Calculated properties

According to HSE06 hybrid DFT, RuAt2 (Fd-3m) has a calculated E_g^dir of 1.85 eV.
According to r2SCAN meta-GGA, La2OC2N4 (C2/c) has a calculated E_g^dir of 3.88 eV.